{"formula": "(021)-oriented ZrNa2S3 surface", "sg": "C2/m", "xc": "r2SCAN", "surface energy γ [J m-2]": 0.51}